DFT-r2SCAN predicts that trigonal ZnNb$_{6}$S$_{8}$ (space group P-3) has a mean Bader charge (Zn) of 0.35 e, a mean Bader charge (Nb) of 1.40 e and a mean Bader charge (S) of -1.09 e.
DFT-r2SCAN predicts that monoclinic CaCuSbSe3 (space group P2_1/m, No. 11) has a mean Bader charge (Ca) of 1.51 e, a mean Bader charge (Cu) of 0.29 e, a mean Bader charge (Sb) of 1.10 e and a mean Bader charge (Se) of -0.96 e.
DFT-r2SCAN gives orthorhombic RhPtB (space group Pmn2$_{1}$) a mean Bader charge (Rh) of -0.01 e, a mean Bader charge (Pt) of -0.32 e and a mean Bader charge (B) of 0.33 e.
DFT-r2SCAN predicts that orthorhombic Sr$_{2}$ZnHfS$_{5}$ (space group Cmc2$_{1}$) has a mean Bader charge (Sr) of 1.55 e, a mean Bader charge (Zn) of 0.92 e, a mean Bader charge (Hf) of 2.27 e and a mean Bader charge (S) of -1.26 e.
DFT-r2SCAN gives NiAu2Zn5 (space group I4/mmm) a mean Bader charge (Ni) of -0.29 e, a mean Bader charge (Au) of -0.59 e and a mean Bader charge (Zn) of 0.30 e.
DFT-r2SCAN predicts that orthorhombic Zr$_{4}$Rh$_{3}$Cu (space group Pmmm) has a mean Bader charge (Zr) of 1.52 e, a mean Bader charge (Rh) of -1.65 e and a mean Bader charge (Cu) of -1.10 e.
r2SCAN+rVV10 predicts that monoclinic Fr$_{2}$UO$_{2}$S$_{2}$ (space group C2/m) has a mean Bader charge (Fr) of 0.85 e, a mean Bader charge (U) of 2.66 e, a mean Bader charge (O) of -1.04 e and a mean Bader charge (S) of -1.15 e.
DFT-r2SCAN gives hexagonal Ti$_{2}$Co$_{12}$P$_{7}$ (space group P-6) a mean Bader charge (Ti) of 1.55 e, a mean Bader charge (Co) of 0.11 e and a mean Bader charge (P) of -0.64 e.
r2SCAN+rVV10 predicts that monoclinic CsTl$_{2}$In$_{3}$Br$_{6}$ (space group C2/m) has a mean Bader charge (Cs) of 0.81 e, a mean Bader charge (Tl) of 0.67 e, a mean Bader charge (In) of 0.71 e and a mean Bader charge (Br) of -0.71 e.
DFT-r2SCAN predicts that Y2Ni3IrGa4 (space group P-4m2) has a mean Bader charge (Y) of 1.77 e, a mean Bader charge (Ni) of -0.68 e, a mean Bader charge (Ir) of -1.32 e and a mean Bader charge (Ga) of -0.05 e.
DFT-r2SCAN gives CaNi2RhB (space group P4/mmm) a mean Bader charge (Ca) of 1.30 e, a mean Bader charge (Ni) of -0.16 e, a mean Bader charge (Rh) of -0.62 e and a mean Bader charge (B) of -0.36 e.
r2SCAN+rVV10 predicts that monoclinic Mg$_{3}$PoSe$_{2}$ (space group Cc) has a mean Bader charge (Mg) of 1.63 e, a mean Bader charge (Po) of -1.55 e and a mean Bader charge (Se) of -1.67 e.